First-principles data

r²SCAN+rVV10 predicts that vanadium at the cobalt position in CsCl-type CoSi (space group Pm3̄m) (1 in 16) has an electronic density of states near the Fermi level (within about 0.4 eV) of 0.265 states/eV per atom, a spin polarisation in the vicinity of the Fermi level of -0.90 %, a net μ_spin per cell of 11.81 μ_B and a largest single-site spin moment (m_max) of 0.953 μ_B.